Calculated properties

G0W0@ωB97X-D3(BJ)//ωB97X-D3(BJ) run on gaseous InMe(dmae), name: (2-dimethylaminoethoxo)(methyl)indium (remark: not checked against measurements) finished: vertical ionization energy from occupied level 7 (counted from the HOMO, degenerate levels as one) = 11.1 eV, vertical ionization energy from occupied level 8 (counted from the HOMO, degenerate levels as one) = 11.5 eV, vertical ionization energy from occupied level 9 (counted from the HOMO, degenerate levels as one) = 12.9 eV, vertical ionization energy from occupied level 10 (counted from the HOMO, degenerate levels as one) = 13.2 eV, vertical ionization energy from occupied level 11 (counted from the HOMO, degenerate levels as one) = 13.4 eV, vertical ionization energy from occupied level 12 (counted from the HOMO, degenerate levels as one) = 13.5 eV
PBEsol on HSE06 geometries run on bixbyite In2O3, Pd substituting for In, charge 0, spin 1/2, on the In site with 6 O at a mean 2.18 Å, about Ci symmetry, nucleus: O with 1 Pd at 2.06 Å and 3 In at 2.18 to 2.24 Å, 2.06 Å from the atom with the most spin, mean of 2 alike finished: isotropic ¹⁷O HFCC = -13.9 MHz, anisotropic ¹⁷O hyperfine coupling constant b (A∥ = a + 2b) = -3.24 MHz, eQV_zz/h at the ¹⁷O nucleus = -4.22 MHz, spin density integrated over the atom's Voronoi cell = 0.018 electrons
r²SCAN+rVV10 run on amorphous HfO2 surface model (OH coverage = 6.7 nm⁻²), band of the rock of CH3 bonded to Si (mixed with the antisymmetric Si-C stretch of CH3 bonded to Si; bend of OH bonded to two Hf; the 2nd highest in wavenumber of 3 such; 2 modes per cell) at the reacting site after the step O-H* + SiMe3(NMe2) → O-SiMe3* + HNMe2, 1.2 nm² cell (remark: not checked against measurements; one small patch, and a learned potential made the glass; the product may have lower forms) finished: I_IR per cell (E ⊥ surface) = 3.9 km/mol
r²SCAN+rVV10 run on O3 adsorbed on an α-cristobalite SiO2(101) slab carrying 4.9 NH2 per nm², coverage 0.61 per nm², intact (remark: the surface is metastable, as it has a lower form; at best metastable, as a reacted form is lower in r2SCAN+rVV10) finished: surface distortion energy = 0.07 eV, adsorbate preparation energy = 0.02 eV, interaction energy between the deformed adsorbate and the deformed surface = -0.47 eV, E_ads,nl (nonlocal dispersion part of the adsorption energy) = -0.13 eV, ΔZPE of adsorption = 0.03 eV, maximum harmonic frequency of the adsorbate = 1176 cm-1
HISS run on interstitial H near the HfSiO4/Si(001) interface, 6.8 Å into the amorphous HfSiO4 from interface 1, the upper (001) face of Si against HfSiO4, bonded to 1 O at charge +1, bonded to 1 Hf at charge -1, Fermi level at the VBM of Si, against H2 molecules (remark: one site in one model; not checked against measurements) finished: E^f (q = +1) = -0.47 eV, E^f (q = -1) = 1.69 eV
RPBE//rev-vdW-DF2 run on Ni(PF3)4* → Ni(PF3)3* + PF3* on Cl-precovered (5.2 nm⁻²) Ni/Si-terminated NiSi(111), 1.54 nm² cell (remark: the barrier may be too high, as the path starts above the reactants' lowest state; the layer rearranges into a higher form than its reference, and a lower one may exist; the search may have missed a lower arrangement of the layer; the clean surface was searched harder than the layer) finished: change in apparent activation energy relative to the clean surface, both measured from the gas phase = 0.18 eV
r²SCAN run on α-quartz GeO2 (P3_121, No. 152), Al-P pair (Al(Ge)–P(Ge)), charge 0, C1 symmetry, local vibrational mode: the 5th highest of 12, in a phonon gap (remark: its lab check passed, but had no case like this) finished: vibrational frequency in the harmonic approximation = 675 cm-1
LAK on r²SCAN geometries run on low-density a-InGaZnO4 model with ρ = 4.75 g·cm⁻³, O atom (bonded to 1 Ga and 3 Zn; to 1 Ga and 2 Zn without the defect; 3.58 Å from the defect) at interstitial H (charge -1; as a hydroxyl; nearest metals Zn at 2.6 Å, Zn at 2.7 Å, In at 3.0 Å, Ga at 3.5 Å and In at 3.8 Å) (remark: such values missed their lab check; a learned potential made the glass; the structure isn't a minimum in HSE06; metals trap two of the electrons, and in HSE06 such forms are almost never as stable as charge +1; includes a lasting rearrangement of the glass) finished: ¹⁷O quadrupole coupling constant (C_Q) = -3.17 MHz
r²SCAN ΔSCF on HSE06 geometries run on SiO2 on the polar faces of 4H-SiC (model 4), C atom (bonded to 2 H at 1.09 to 1.10 Å and 2 C at 1.61 Å; bonded to the added H; 0.5 Å into the 4H-SiC from the interface at the Si face (0001) of 4H-SiC) at a regular C-C bond with added 2 H (charge 0; 0.6 Å into the 4H-SiC from the interface at the Si face (0001) of 4H-SiC) in a stack (remark: atoms' shifts narrowly missed their lab check; one small model of the interface; the named bond stays whole, and another breaks) finished: C 1s chemical shift relative to the same atom in the absence of the defect = -0.44 eV
transition-state theory on r²SCAN+rVV10 run on one Se atom on free-standing graphene with a divacancy whose 4 rim atoms each carry one H (remark: not checked against measurements; the atom probably desorbs more easily than it passes; rough, by a factor of ten or more; no tunnelling) finished: decadic logarithm of the rate coefficient in s⁻¹ for surmounting the through-sheet barrier from the landing site at 25 °C = -24.7, log₁₀ of the TST pre-exponential factor in s⁻¹ for through-sheet crossing from the landing site, 25 °C = 12.0, decadic logarithm of the rate coefficient in s⁻¹ for surmounting the through-sheet barrier from the landing site at 400 °C = -4.2, log₁₀ of the TST pre-exponential factor in s⁻¹ for through-sheet crossing from the landing site, 400 °C = 12.0
r²SCAN molecular dynamics run on clean Mo(110) surface after addition of 3.6 Cl/nm², recoil ejection of MoCl from the surface, kick along the outward normal to the group MoCl as a whole with ligands that it shared with its neighbours, which has 10 Mo-Mo and 2 Cl-Mo bonds to the surface and whose Mo lies 1.92 Å below the highest atom, 0.84 nm² cell at 0 K, one trajectory after a recoil of 9.604 eV finished: max atomic displacement (slab atoms, at the time of MoCl escape) = 0.24 Å
rev-vdW-DF2 run on H-passivated diamond(111) surface, with every outermost C atom capped by one H, ordered monolayer of the alkene C6H12 (C-H* + R-CH=CH2 → C-CH2CH2R*, R = butyl) (remark: not checked against measurements; a small difference, which magnifies errors) finished: energy change per molecule added on taking the packing density from 3.65 to 4.56 per nm² (negative if energy is released) = -0.9 eV, energy change per molecule added on taking the packing density from 4.56 to 5.21 per nm² (negative if energy is released) = -0.4 eV
PBEsol run on diamond-cubic Ge (Fd-3m, No. 227), Nb substitutional, charge +1, Nb relaxed off the site, like an interstitial beside a vacancy (remark: rough, as its electronic state depends on the k-points) finished: shortest Nb–Ge distance among the neighbors of Nb and of its initial site = 2.54 Å, niobium–germanium separation (2nd–3rd closest Ge atoms neighbouring Nb or its initial position) = 2.62 Å, length of the 4th to 6th shortest Nb···Ge contacts among Ge atoms neighboring Nb or its site before relaxation = 2.64 Å, length of the 7th to 8th shortest Nb···Ge contacts among Ge atoms neighboring Nb or its site before relaxation = 2.97 Å, Nb–Ge distance (9th nearest Ge among the neighbors of Nb and of its original site) = 2.99 Å, Nb–Ge distance (10th nearest Ge among the neighbors of Nb and of its original site) = 4.45 Å
r²SCAN run on regular Ge-Ge bond plus H near the GeO2-on-Ge(001) interface, 1.1 Å into the Ge from interface 1 (remark: one site in one model; one charge is only metastable; the passivant doesn't stay bonded at the defect; the defect moves or rebonds away from this site; includes a wider rearrangement of the stack; the same calculation in HSE06 missed its lab check) finished: defect level (0/-1) above E_V of germanium = -0.13 eV
r²SCAN ΔSCF run on amorphous In-Ga-Zn oxide (In:Ga:Zn = 3:1:1), Zn atom (neighbours O at 2.04, 2.05, 2.05 and 2.27 Å; H at 1.92 Å; nearest metal In at 3.13 Å; 1.92 Å from the defect) at interstitial H (charge -1; as H on metal; nearest metals Zn at 1.9 Å, In at 1.9 Å, In at 2.1 Å, In at 3.1 Å and In at 3.2 Å) (remark: not checked against measurements; a learned potential made the glass; usually not the lowest form at this charge; includes a lasting rearrangement of the glass; without the cell's charged background, about 0.2 eV higher per unit of positive charge) finished: Zn 2p core-level binding energy shift relative to the Zn average in the defect-free film = 0.30 eV
HSE06 run on zinc-blende SiGe (F-43m), Sn on Ge's site next to a vacancy of Si, an ordered alloy, charge +1, spin 1/2, about Cs symmetry, nucleus: Si with 3 Ge at 2.39 to 2.44 Å and 1 Sn at 2.71 Å, 4.37 Å from the atom with the most spin, mean of 2 alike (remark: sensitive to the k-mesh) finished: spin density integrated over the atom's Voronoi cell = 0.010 electrons, s-orbital spin population in the atom's PAW sphere = 0.001 electrons, p contribution to the site's PAW-sphere spin magnetisation = 0.004 electrons
r²SCAN+rVV10 run on monoclinic Hf0.25Zr0.75O2, space group P21/c, doped with magnesium (6.25% of cation sites) and containing 3.12% compensating oxygen vacancies, stress-free, one quasi-random Zr23Hf7Mg2O62 cell finished: mean static dielectric constant at fixed strain = 18.2, smallest principal component of the clamped static dielectric tensor = 15.8, intermediate principal value of the clamped static dielectric tensor = 19.0, maximum principal static dielectric constant, strain-clamped = 19.9
r²SCAN+rVV10 run on La,P-codoped polar orthorhombic HfO2 (Pca2₁) with 3.12% La and 3.12% P on the cation sites, stress-free, one quasi-random Hf30LaPO64 cell finished: theoretical density = 10.117 g/cc, effective phonon frequency of the polar modes = 298 cm-1
LAK on r²SCAN geometries run on amorphous mixed oxide of indium, gallium and zinc in the atomic proportions 4:1:1, O atom (bonded to 4 In at 2.15 to 2.28 Å), defect-free, quenched sample 5 (remark: such values missed their lab check; a learned potential made the glass) finished: ¹⁷O quadrupole coupling constant (C_Q) = 1.77 MHz
r²SCAN run on a-Ga2O3, Ga atom (bonded to 4 O; 3.96 Å from the defect) at an O vacancy (charge +2; the missing O was bonded to 3 Ga; nearest metals Ga at 1.9 Å, Ga at 2.2 Å, Ga at 2.9 Å, Ga at 3.0 Å and Ga at 3.2 Å) (remark: such values missed their lab check; a learned potential made the glass; includes a lasting rearrangement of the glass) finished: ⁷¹Ga quadrupolar coupling constant C_Q = 17.1 MHz, EFG asymmetry parameter η = 0.65
r²SCAN on HSE06 geometries run on θ-Al2O3, Hf-vacancy pair (Hf(Al)–Va(Al)), charge -1, spin 1/2, on the Al site with 4 O at a mean 1.77 Å and the Al site with 6 O at a mean 1.93 Å, about Cs symmetry, nucleus: Al with 4 O at 1.75 to 1.79 Å, 4.33 Å from the atom with the most spin, mean of 2 alike finished: e²qQ/h of ²⁷Al = 5.28 MHz, spin density integrated over the atom's Voronoi cell = 0.001 electrons
RPBE on r²SCAN geometries run on excess Au atom in non-crystalline Ru72B28, relaxed from the largest voids, mean over sites (remark: not checked against measurements; a learned potential made the glass; some hops end in hardly any well) finished: solution energy at the transition state of the lowest-barrier hop (bulk Au reference) = 4.07 eV
DD-PBE0 on HSE06 geometries run on wurtzite GaN, Fe-F pair (Fe(Ga)–F(i)), charge -1, spin 5/2, about Cs symmetry, nucleus: Fe with 1 F at 1.95 Å and 4 N at 1.98 to 2.06 Å, part of the defect and with the most spin finished: spin density integrated over the atom's Voronoi cell = 4.098 electrons
RPBE run on Ru (P6_3/mmc, No. 194), in shear on (0001) along [2-1-10], other stresses relaxed finished: Cauchy shear stress at 1.4% shear strain = 2.50 GPa, Cauchy shear stress at 3.5% shear strain = 6.15 GPa, Cauchy shear stress at 7% shear strain = 11.6 GPa